| Compound | Space group | Case | Functional | Result |
|---|---|---|---|---|
| Sc₂CaSe₄ | Pnma, orthorhombic | - | r2SCAN+rVV10 | formation energy -2.07 eV/atom |
| ZnRuCaH₆ | F4̄3m, cubic | - | PBEsol, of the electrons alone | refractive index 2.566; birefringence 0.000 |
| 2H-barium manganite | P6₃/mmc, hexagonal | - | r2SCAN+U | calculated band gap 2.75 eV |
| Ti3InN | Pm-3m | (211) surface | DFT-PBE | surface energy 1.94 J/m2 |